Calculated properties

In₅AlN₆ (Pm) by HSE06 → calculated direct gap E_g,dir 0.997 eV
Na₂SeS (P6₃mc), (10-10) in-plane biaxial strain of +0.8% by GW (G0W0 from r2SCAN) → calculated direct gap E_g,dir 2.727 eV
CTe₂ (Pbcn), (001) in-plane biaxial strain of +2.4% by LDA → calculated direct gap E_g,dir 1.256 eV
NaBa4Ta3O12 (Im-3m), +3% shear strain between [110] and [001] by r2SCAN+rVV10 → calculated direct gap E_g,dir 3.425 eV
HgCdSTe (R3m), (0001) in-plane biaxial strain of +2% by M08-SO → calculated direct gap E_g,dir 1.640 eV
RbAuCl₄ (C2/c) by TPSSh → calculated direct gap E_g,dir 2.926 eV
Ga₂TeS (P-3m1), uniaxially strained by +1.6% along [1-100] by HSE06+D3 → calculated direct gap E_g,dir 0.647 eV, strain-induced change in total energy 1.615 meV atom⁻¹, uniaxial stress (tension positive) 1.355 GPa
C₄H₄GaI₃N₂ (P-1), (010) biaxial strain, ε_∥ = -3.6%, ε_⊥ = 0 by HISS+SOC → calculated direct gap E_g,dir 3.490 eV
C₃HClTe₃ (P2₁/c) by r2SCAN+D3(BJ) → calculated direct gap E_g,dir 1.189 eV
Sn₄Ge₄SeSTe₆ (Pm), (001) in-plane biaxial strain of -2% by PBE0 (remark: doubtful) → calculated direct gap E_g,dir 0.897 eV
ZnLuAlSe4 (I-4), at 1 GPa by HSE06 → calculated direct gap E_g,dir 2.940 eV, median energy of optical transitions 5.791 eV
PbZnO₂ (P4mm), using the SnZnO₂ cell parameters by r2SCAN+rVV10 → calculated direct gap E_g,dir 1.407 eV